Crystal & Space group & Case & Theory & Remark & Result & experimental value \\
\hline
YBi3O6 & R3, rhombohedral & - & r²SCAN & - & formation energy per atom -1.9 eV per atom & - \\
Mo2Ir2N & P63/mmc, hexagonal & - & r²SCAN & - & bulk modulus B 341 GPa & - \\
Gd2BeO4 & Pnma, orthorhombic & - & HSE06 & - & formation energy per atom -3.3 eV per atom & - \\
Re4MnIr5 & Pmma, orthorhombic & - & r²SCAN & - & root-mean-square band velocity at E_F 4.32 10⁵ m/s; ħω_p,a 3.87 eV; b-axis plasma frequency 5.24 eV; ω_p,c 1.68 eV & - \\
Lu2SiO5 & P21/c & - & r2SCAN+rVV10 & - & density ρ 7.95 g/cm3; energy above the lowest-energy combination of other phases 11 meV/atom; atomisation energy per atom 7.19 eV per atom & Lu2SiO5 (C2/c): density 7.35 g/cm³ (single crystal) \\
Pd7Bi8 & P-3m1, trigonal & - & r2SCAN+rVV10 & - & density ρ 11.52 g/cm3; energy above the lowest-energy combination of other phases 15 meV/atom; atomisation energy per atom 3.71 eV per atom; N(E_F) 0.39 per eV per atom & - \\
Cs8PbSn3Te12 & P1 & neutral Te vacancy, Te-rich & HSE06+D3 & - & defect formation enthalpy ΔH_f 0.1 eV & - \\
Li2ZnMo2O8 & R3, rhombohedral & - & r2SCAN+U & - & Young's modulus E 34 GPa & - \\
(010) Ca6Cd2As2S5 surface & Cmmm, orthorhombic & - & r²SCAN & - & specific surface energy 0.3 J/m² & - \\
La5Ti2O12 & C2/m, monoclinic & - & r²SCAN & the magnetic order is undecided & maximum local magnetic moment 0.11 Bohr magnetons; volume magnetization μ_0M 0.04 T; absolute spin polarisation at the Fermi level 92 %; E(lowest non-FM order) − E(FM) 3 meV per magnetic atom & - \\
Ni2ZrSb & Fm-3m, cubic & - & r²SCAN & - & formation energy per atom -0.4 eV per atom & - \\
PtHf7V8W4O48 & P1, triclinic & - & r²SCAN & - & mean atomic volume 17 Å3/atom & - \\
lithium pentafluorooxotellurate(VI) & P1, triclinic & - & r2SCAN+rVV10 & - & formation energy per atom -2.2 eV per atom & - \\
Sc3TlB5 & P-3m1, trigonal & - & r²SCAN & - & density ρ 5.88 g/cm3; energy above the lowest-energy combination of other phases 51 meV/atom; atomisation energy per atom 5.75 eV per atom; N(E_F) 0.40 per eV per atom & - \\
ordered AcAs0.5P0.5 & P63/mmc, hexagonal & - & r2SCAN+rVV10 & - & density ρ 7.17 g/cm3; energy above the lowest-energy combination of other phases 101 meV/atom; atomisation energy per atom 5.23 eV per atom & - \\
KInTe2 & I4/mcm, tetragonal & - & r2SCAN+rVV10 & - & formation energy per atom -0.9 eV per atom & - \\
gallium(III) phosphate & Pna21, orthorhombic & - & HSE06 with spin-orbit coupling where it matters, over all directions & - & electron effective mass 0.58 m_e & - \\
La2Zr2O5SeS & Cmcm, orthorhombic & - & r²SCAN & - & magnetic moment per atom 0.0 Bohr magnetons per atom & - \\
GdLuScH3O3 & Imm2 & - & HSE06 & - & maximum local magnetic moment 6.84 Bohr magnetons; volume magnetization μ_0M 0.00 T; E(lowest non-FM order) − E(FM) -1 meV per magnetic atom & - \\
Y4SbTe4 & I4/m, tetragonal & - & PBEsol & - & modulus of rigidity 30 GPa; Young's modulus E 74 GPa & - \\
Pt4Cu5Zn & P4/m, tetragonal & - & r²SCAN & - & formation energy per atom -0.2 eV per atom & - \\
(130) KCuZrS3 surface & Cmcm, orthorhombic & - & r²SCAN & - & specific surface energy 0.4 J/m² & - \\
CuGeSbTe & P3m1, trigonal & - & r2SCAN+rVV10 & - & bulk modulus B 59 GPa & - \\
Ba24AgN8F23 & P1, triclinic & - & r2SCANh & - & formation energy per atom -2.8 eV per atom & - \\